We ran r2SCAN+rVV10 on the reaction SiH3(NiPr2) → SiH3* + NiPr2* (SiH3(NiPr2) = (diisopropylamino)silane) on clean Mo(110) surface (surface cell area 1.12 nm²) and found that its dTS(Si–N) of the bond cleaved in the reaction is 2.53 Å and its lower bound on the saddle-point imaginary frequency is 146 cm⁻¹.